EtSH adsorbed on Si(100)-(2×1), with one Br on each dimer atom, coverage 0.85 per nm², intact
functional: r²SCAN+rVV10
shortest adsorbate-surface H(ads)···Br(surf) contact (non-bonded): 2.89 Å